Relaxed structures from a DFT study of Pd on Si's site at the perfect 60° dislocation in Si (Fd-3m)

They can include metastable forms and reference structures, such as a clean host or a free molecule. Learned potentials proposed many of the starting structures, and made any amorphous part.

The defect in the dipole's cell (PdSi575), relaxed in r2SCAN:
576
Lattice="18.2425 -18.9558 -1.0481 21.6862 18.9558 0.6063 0 0 15.3992" pbc="T T T"
Si 17.628 -2.763 -0.058
Si 23.801 -0.429 -0.145
Si 25.933 0.405 -0.124
Si 19.811 -16.201 -0.003
Si 15.424 -15.433 0.03
Si 22.099 -15.402 0.014
Si 15.478 -3.599 0.005
Si 22.099 -3.573 -0.025
Si 24.306 -2.758 0.003
Si 15.618 -13.085 0.116
Si 22.268 -13.033 0.065
Si 17.828 -12.255 0.076
Si 24.544 -12.27 0.11
Si 17.881 -9.896 0.098
Si 24.592 -9.875 0.109
Si 20.093 -9.091 0.078
Si 13.496 -6.836 0.138
Si 20.043 -6.729 0.05
Si 26.842 -6.647 0.13
Si 15.638 -5.953 0.082
Si 22.254 -5.935 0.054
Si 11.297 -3.181 0.139
Si 13.531 -9.156 0.164
Si 26.849 -9.074 0.171
Si 29.095 -5.755 0.198
Si 29.095 -3.299 0.161
Si 11.332 -9.89 0.329
Si 10.893 -0.932 0.328
Si 31.533 -2.622 0.352
Si 32.209 -0.306 0.443
Si 9.126 -6.15 0.47
Si 38.786 -0.426 0.502
Si 34.482 0.402 0.508
Si 6.912 -6.795 0.588
Si 9.142 -3.862 0.579
Si 4.989 -2.745 0.748
Si 34.869 2.746 0.671
Si 30.746 3.825 0.868
Si 33.009 6.759 0.865
Si 5.432 -0.41 0.963
Si 7.708 0.311 1.035
Si 1.137 0.411 0.964
Si 30.793 6.112 0.984
Si 8.399 2.62 1.132
Si 28.598 9.852 1.117
Si 10.845 3.29 1.344
Si 10.843 5.744 1.299
Si 26.476 6.728 1.265
Si 13.088 9.06 1.32
Si 26.418 9.069 1.265
Si 24.304 13.063 1.337
Si 29.048 0.841 1.39
Si 28.627 3.096 1.442
Si 17.683 5.911 1.438
Si 24.307 5.92 1.394
Si 13.097 6.634 1.365
Si 19.895 6.706 1.434
Si 19.841 9.07 1.4
Si 15.345 9.862 1.377
Si 22.052 9.873 1.372
Si 22.098 12.233 1.39
Si 15.389 12.258 1.372
Si 17.664 13.02 1.411
Si 24.457 15.415 1.41
Si 15.631 2.725 1.501
Si 17.842 3.545 1.521
Si 24.457 3.573 1.511
Si 17.828 15.389 1.457
Si 20.114 16.186 1.468
Si 22.309 2.738 1.561
Si 13.978 -0.457 1.676
Si 20.529 -0.419 1.745
Si 16.117 0.387 1.669
Si 27.138 -0.332 1.845
Si 22.702 0.395 1.764
Si 16.486 -16.235 1.935
Si 18.732 -15.402 1.926
Si 18.754 -3.572 1.884
Si 14.377 -2.808 1.925
Si 20.938 -2.766 1.878
Si 18.918 -13.042 1.99
Si 21.159 -12.242 1.99
Si 21.213 -9.875 2.003
Si 16.791 -9.1 2.03
Si 23.451 -9.087 2.024
Si 16.735 -6.746 2.008
Si 23.413 -6.709 1.991
Si 18.919 -5.932 1.968
Si 25.647 -5.897 2.033
Si 12.364 -3.907 2.042
Si 25.533 -3.516 1.961
Si 27.773 -2.634 2.031
Si 14.571 -12.263 2.054
Si 14.607 -9.926 2.085
Si 27.974 -9.921 2.115
Si 30.229 -6.619 2.144
Si 12.434 -6.189 2.115
Si 32.519 -5.877 2.245
Si 10.234 -9.163 2.292
Si 32.639 -3.489 2.28
Si 34.985 -2.759 2.342
Si 31.219 0.683 2.326
Si 10.229 -6.863 2.357
Si 35.491 -0.426 2.427
Si 37.76 0.38 2.444
Si 5.866 -5.967 2.535
Si 8.125 -2.953 2.539
Si 5.938 -3.639 2.638
Si 31.75 2.935 2.723
Si 33.95 3.615 2.651
Si 10.846 -0.896 2.774
Si 34.053 5.943 2.758
Si 2.183 -0.398 2.889
Si 4.472 0.408 2.929
Si 8.567 -0.67 2.954
Si 4.945 2.744 2.987
Si 29.71 6.829 2.957
Si 29.695 9.131 3.02
Si 7.295 3.466 3.057
Si 7.417 5.857 3.092
Si 27.544 6.049 3.228
Si 9.708 6.598 3.2
Si 11.963 9.902 3.227
Si 25.323 9.903 3.187
Si 25.352 12.237 3.235
Si 12.157 2.626 3.326
Si 14.291 5.877 3.311
Si 23.2 6.723 3.317
Si 16.485 9.071 3.311
Si 23.143 9.076 3.288
Si 18.725 9.857 3.325
Si 18.774 12.227 3.333
Si 21.014 13.026 3.325
Si 14.408 3.494 3.393
Si 27.623 3.733 3.415
Si 21.015 5.913 3.365
Si 16.527 6.69 3.35
Si 21.187 15.388 3.382
Si 23.43 16.22 3.361
Si 12.692 0.306 3.504
Si 18.996 2.747 3.475
Si 25.547 2.788 3.459
Si 21.177 3.555 3.463
Si 17.221 -0.424 3.64
Si 19.382 0.399 3.641
Si 23.898 -0.4 3.72
Si 26.055 0.475 3.749
Si 19.801 -16.198 3.845
Si 22.104 -3.56 3.826
Si 17.635 -2.767 3.8
Si 15.465 -15.433 3.884
Si 22.089 -15.396 3.862
Si 22.264 -13.031 3.914
Si 17.836 -12.254 3.926
Si 17.886 -9.893 3.948
Si 20.097 -9.088 3.927
Si 20.046 -6.723 3.898
Si 15.64 -5.956 3.938
Si 22.259 -5.927 3.902
Si 15.488 -3.601 3.851
Si 11.223 -2.997 3.852
Si 24.318 -2.747 3.856
Si 15.627 -13.079 3.958
Si 24.54 -12.269 3.957
Si 24.589 -9.877 3.958
Si 13.542 -9.181 4.044
Si 26.846 -9.08 4.021
Si 13.512 -6.871 4.042
Si 26.837 -6.655 3.98
Si 29.09 -5.769 4.044
Si 29.079 -3.321 4.002
Si 11.337 -9.904 4.183
Si 31.51 -2.651 4.197
Si 32.098 -0.326 4.246
Si 9.137 -6.093 4.309
Si 34.424 0.402 4.335
Si 6.923 -6.751 4.432
Si 9.137 -3.795 4.405
Si 38.797 -0.431 4.358
Si 34.928 2.731 4.538
Si 5.013 -2.746 4.609
Si 30.8 3.785 4.726
Si 33.015 6.744 4.718
Si 1.125 0.414 4.81
Si 30.802 6.083 4.837
Si 5.529 -0.42 4.851
Si 7.876 0.29 4.971
Si 8.43 2.627 4.991
Si 28.599 9.898 4.965
Si 26.418 6.873 5.107
Si 26.392 9.179 5.112
Si 10.859 3.299 5.202
Si 10.849 5.748 5.153
Si 24.298 5.943 5.244
Si 13.101 6.636 5.216
Si 13.091 9.061 5.171
Si 15.347 9.86 5.228
Si 22.055 9.875 5.223
Si 22.1 12.236 5.241
Si 15.393 12.254 5.225
Si 24.311 13.056 5.186
Si 28.729 2.973 5.315
Si 17.682 5.909 5.291
Si 19.896 6.705 5.289
Si 19.842 9.07 5.252
Si 17.667 13.016 5.261
Si 17.833 15.382 5.308
Si 24.472 15.413 5.266
Si 20.116 16.183 5.318
Si 15.625 2.728 5.356
Si 22.298 2.753 5.408
Si 17.845 3.542 5.386
Si 24.441 3.589 5.364
Si 13.847 -0.499 5.501
Si 16.015 0.379 5.509
Si 20.544 -0.415 5.579
Si 22.703 0.409 5.585
Si 18.761 -3.571 5.739
Si 20.943 -2.762 5.73
Si 27.238 -0.326 5.718
Si 16.497 -16.235 5.801
Si 18.74 -15.405 5.787
Si 18.919 -13.044 5.844
Si 21.16 -12.242 5.844
Si 23.414 -6.707 5.842
Si 18.93 -5.93 5.819
Si 12.294 -3.733 5.807
Si 25.538 -3.512 5.812
Si 14.382 -2.807 5.764
Si 14.595 -12.273 5.909
Si 14.63 -9.947 5.944
Si 21.213 -9.874 5.855
Si 16.801 -9.094 5.881
Si 23.452 -9.087 5.875
Si 16.746 -6.74 5.859
Si 12.389 -6.058 5.931
Si 25.649 -5.894 5.885
Si 27.785 -2.644 5.879
Si 27.974 -9.919 5.966
Si 30.229 -6.617 5.995
Si 10.243 -9.137 6.129
Si 32.519 -5.877 6.095
Si 32.641 -3.488 6.129
Si 10.223 -6.835 6.195
Si 34.987 -2.761 6.189
Si 31.373 0.652 6.232
Si 35.47 -0.425 6.256
Si 37.752 0.381 6.286
Si 5.88 -5.945 6.391
Si 8.187 -2.945 6.413
Si 29.092 0.88 6.406
Si 5.981 -3.618 6.502
Si 34.014 3.627 6.507
Si 31.834 2.939 6.574
Si 34.076 5.954 6.61
Si 2.161 -0.399 6.723
Si 4.431 0.415 6.741
Si 4.939 2.747 6.829
Si 29.713 6.862 6.784
Si 8.769 -0.721 6.912
Si 7.292 3.479 6.897
Si 7.415 5.865 6.938
Si 29.703 9.161 6.855
Si 27.508 6.192 7.022
Si 9.707 6.603 7.049
Si 27.573 3.912 7.078
Si 23.146 9.086 7.145
Si 11.963 9.904 7.077
Si 25.322 9.932 7.065
Si 25.36 12.263 7.101
Si 12.156 2.596 7.184
Si 14.4 3.486 7.246
Si 14.288 5.871 7.164
Si 21.024 5.917 7.222
Si 16.524 6.688 7.202
Si 23.206 6.731 7.176
Si 16.484 9.069 7.163
Si 18.723 9.857 7.177
Si 18.772 12.225 7.186
Si 21.012 13.024 7.177
Si 21.18 15.385 7.233
Si 23.419 16.215 7.206
Si 19.024 2.753 7.338
Si 25.575 2.801 7.283
Si 21.217 3.559 7.339
Si 12.756 0.283 7.428
Si 17.227 -0.414 7.459
Si 23.828 -0.398 7.545
Si 19.404 0.403 7.477
Si 25.966 0.449 7.549
Si 17.632 -2.757 7.645
Si 19.81 -16.204 7.703
Si 22.098 -15.404 7.718
Si 15.482 -3.592 7.707
Si 22.109 -3.557 7.676
Si 24.317 -2.736 7.702
Si 15.47 -15.434 7.755
Si 15.631 -13.083 7.821
Si 22.268 -13.035 7.767
Si 17.838 -12.251 7.78
Si 24.544 -12.271 7.811
Si 17.887 -9.891 7.801
Si 24.592 -9.876 7.81
Si 20.098 -9.085 7.78
Si 13.503 -6.826 7.837
Si 20.048 -6.721 7.752
Si 26.842 -6.648 7.831
Si 15.645 -5.945 7.783
Si 22.26 -5.924 7.754
Si 11.3 -3.172 7.838
Si 13.544 -9.144 7.862
Si 26.849 -9.075 7.872
Si 29.096 -5.758 7.896
Si 29.096 -3.304 7.855
Si 11.345 -9.87 8.024
Si 10.893 -0.924 8.029
Si 31.536 -2.635 8.051
Si 9.13 -6.134 8.17
Si 38.785 -0.426 8.216
Si 32.22 -0.326 8.154
Si 34.495 0.395 8.214
Si 6.913 -6.764 8.286
Si 9.145 -3.85 8.279
Si 4.989 -2.746 8.449
Si 34.935 2.731 8.412
Si 30.827 3.857 8.511
Si 33.029 6.781 8.554
Si 5.43 -0.41 8.663
Si 7.706 0.31 8.734
Si 1.138 0.407 8.671
Si 30.816 6.144 8.667
Si 29.043 0.942 8.848
Si 8.396 2.62 8.831
Si 28.597 9.891 8.812
Si 28.669 3.203 8.944
Si 10.842 3.29 9.043
Si 10.842 5.744 8.999
Si 26.434 6.86 8.984
Si 13.089 9.06 9.021
Si 26.397 9.167 8.981
Si 24.305 13.062 9.046
Si 17.685 5.913 9.141
Si 24.314 5.942 9.1
Si 13.097 6.634 9.065
Si 19.897 6.709 9.139
Si 19.842 9.072 9.103
Si 15.346 9.861 9.079
Si 22.053 9.876 9.077
Si 22.098 12.236 9.092
Si 15.391 12.256 9.078
Si 17.666 13.019 9.114
Si 24.457 15.415 9.114
Si 15.632 2.728 9.204
Si 17.843 3.548 9.23
Si 24.555 3.597 9.245
Si 17.829 15.389 9.164
Si 20.115 16.186 9.173
Si 22.383 2.763 9.284
Si 13.979 -0.452 9.378
Si 20.56 -0.402 9.448
Si 16.118 0.391 9.373
Si 27.202 -0.277 9.492
Si 22.742 0.416 9.469
Si 18.742 -15.401 9.64
Si 18.764 -3.561 9.586
Si 14.381 -2.801 9.626
Si 20.95 -2.752 9.58
Si 16.5 -16.238 9.664
Si 18.922 -13.04 9.695
Si 21.162 -12.237 9.693
Si 21.218 -9.869 9.704
Si 16.793 -9.095 9.731
Si 23.456 -9.078 9.725
Si 16.739 -6.741 9.709
Si 23.422 -6.696 9.691
Si 18.925 -5.923 9.669
Si 25.657 -5.877 9.732
Si 12.369 -3.896 9.742
Si 25.552 -3.489 9.657
Si 27.793 -2.597 9.717
Si 14.573 -12.259 9.753
Si 14.609 -9.923 9.785
Si 27.974 -9.921 9.816
Si 30.228 -6.617 9.846
Si 12.443 -6.176 9.814
Si 10.251 -9.135 9.986
Si 32.517 -5.875 9.95
Si 32.632 -3.486 9.989
Si 34.979 -2.758 10.048
Si 31.158 0.727 9.961
Si 10.239 -6.841 10.056
Si 35.469 -0.423 10.15
Si 5.865 -5.962 10.242
Si 8.125 -2.951 10.242
Si 37.748 0.381 10.157
Si 5.938 -3.636 10.341
Si 33.94 3.623 10.349
Si 31.728 2.96 10.403
Si 34.053 5.948 10.45
Si 10.845 -0.894 10.475
Si 2.186 -0.4 10.595
Si 4.474 0.405 10.633
Si 29.734 6.904 10.628
Si 8.566 -0.669 10.655
Si 4.947 2.742 10.69
Si 29.712 9.19 10.707
Si 7.296 3.465 10.758
Si 7.418 5.856 10.793
Si 27.567 6.149 10.877
Si 9.708 6.599 10.9
Si 11.962 9.904 10.927
Si 25.321 9.918 10.927
Si 12.153 2.625 11.025
Si 27.877 3.877 10.986
Si 14.29 5.877 11.012
Si 23.205 6.724 11.026
Si 16.485 9.071 11.014
Si 23.144 9.078 10.995
Si 18.724 9.858 11.028
Si 18.774 12.226 11.036
Si 25.35 12.248 10.957
Si 21.015 13.026 11.029
Si 14.402 3.494 11.091
Si 21.021 5.914 11.07
Si 16.525 6.691 11.051
Si 21.188 15.387 11.086
Si 23.432 16.217 11.067
Si 12.69 0.306 11.205
Si 19.013 2.748 11.174
Si 25.77 2.864 11.198
Si 21.201 3.557 11.165
Si 17.227 -0.423 11.338
Si 19.393 0.401 11.338
Si 23.974 -0.356 11.416
Si 26.156 0.531 11.439
Si 22.127 -3.537 11.525
Si 17.635 -2.768 11.5
Si 19.81 -16.198 11.553
Si 15.434 -15.432 11.594
Si 22.096 -15.395 11.566
Si 22.267 -13.029 11.615
Si 17.832 -12.252 11.627
Si 17.886 -9.889 11.648
Si 20.1 -9.08 11.627
Si 20.056 -6.712 11.597
Si 15.636 -5.961 11.639
Si 22.271 -5.909 11.602
Si 15.488 -3.604 11.551
Si 11.221 -2.996 11.553
Si 24.347 -2.714 11.554
Si 15.618 -13.078 11.661
Si 24.542 -12.266 11.658
Si 24.591 -9.873 11.658
Si 13.527 -9.194 11.742
Si 26.848 -9.074 11.721
Si 13.506 -6.88 11.742
Si 26.839 -6.648 11.679
Si 29.087 -5.758 11.743
Si 29.079 -3.305 11.698
Si 11.318 -9.923 11.877
Si 31.491 -2.626 11.894
Si 31.986 -0.275 11.935
Si 9.137 -6.095 12.011
Si 34.352 0.418 12.037
Si 6.923 -6.754 12.137
Si 9.136 -3.797 12.107
Si 38.795 -0.431 12.062
Si 5.014 -2.748 12.315
Si 34.88 2.743 12.252
Si 30.549 3.771 12.291
Si 32.986 6.718 12.405
Si 1.125 0.416 12.512
Si 30.761 6.062 12.501
Si 5.533 -0.423 12.554
Si 7.878 0.289 12.673
Si 8.432 2.626 12.692
Si 28.604 9.895 12.669
Si 26.46 6.814 12.832
Si 26.413 9.135 12.829
Pd 28.561 2.707 12.912
Si 10.858 3.298 12.902
Si 10.848 5.748 12.853
Si 24.317 5.936 12.946
Si 13.1 6.636 12.916
Si 13.089 9.062 12.871
Si 15.345 9.861 12.929
Si 22.054 9.873 12.927
Si 22.1 12.234 12.944
Si 15.391 12.254 12.927
Si 24.312 13.057 12.904
Si 15.621 2.724 13.049
Si 17.681 5.907 12.99
Si 19.895 6.703 12.989
Si 19.841 9.069 12.954
Si 17.665 13.016 12.963
Si 17.83 15.382 13.011
Si 24.474 15.413 12.976
Si 20.113 16.183 13.019
Si 22.35 2.755 13.093
Si 17.839 3.539 13.075
Si 24.51 3.585 13.054
Si 13.845 -0.504 13.198
Si 16.013 0.375 13.204
Si 20.563 -0.412 13.271
Si 22.73 0.409 13.275
Si 18.764 -3.571 13.436
Si 20.948 -2.76 13.427
Si 16.485 -16.233 13.497
Si 18.734 -15.402 13.484
Si 18.917 -13.042 13.543
Si 21.16 -12.239 13.542
Si 23.421 -6.698 13.541
Si 18.929 -5.93 13.518
Si 12.29 -3.743 13.506
Si 25.555 -3.489 13.513
Si 14.377 -2.814 13.463
Si 27.27 -0.276 13.461
Si 14.575 -12.276 13.606
Si 14.619 -9.951 13.643
Si 21.215 -9.87 13.553
Si 16.793 -9.097 13.579
Si 23.455 -9.08 13.573
Si 16.745 -6.742 13.558
Si 12.382 -6.07 13.631
Si 25.657 -5.878 13.584
Si 27.806 -2.611 13.585
Si 27.974 -9.916 13.665
Si 30.227 -6.611 13.694
Si 10.23 -9.162 13.83
Si 32.515 -5.866 13.792
Si 32.631 -3.472 13.823
Si 10.216 -6.856 13.895
Si 34.979 -2.753 13.885
Si 35.442 -0.414 13.941
Si 37.735 0.384 13.978
Si 31.288 0.704 13.955
Si 5.883 -5.957 14.098
Si 8.186 -2.949 14.116
Si 5.982 -3.627 14.206
Si 31.627 3.002 14.215
Si 33.873 3.642 14.179
Si 34.048 5.954 14.308
Si 2.164 -0.396 14.421
Si 4.434 0.417 14.441
Si 29.034 0.92 14.415
Si 4.946 2.748 14.53
Si 29.708 6.815 14.479
Si 8.769 -0.726 14.613
Si 7.296 3.48 14.598
Si 7.417 5.867 14.637
Si 29.693 9.121 14.554
Si 27.563 5.971 14.694
Si 9.708 6.605 14.748
Si 27.656 3.635 14.844
Si 23.15 9.078 14.842
Si 11.963 9.908 14.776
Si 25.337 9.898 14.773
Si 25.367 12.238 14.807
Si 12.155 2.593 14.883
Si 14.398 3.483 14.943
Si 14.286 5.869 14.863
Si 21.025 5.911 14.917
Si 16.521 6.686 14.9
Si 23.21 6.724 14.871
Si 16.482 9.066 14.862
Si 18.721 9.855 14.876
Si 18.771 12.223 14.884
Si 21.01 13.023 14.876
Si 21.18 15.384 14.932
Si 23.417 16.221 14.907
Si 19.015 2.747 15.018
Si 25.552 2.748 15.006
Si 21.206 3.551 15.006
Si 12.754 0.278 15.126
Si 17.224 -0.419 15.152
Si 19.402 0.398 15.165
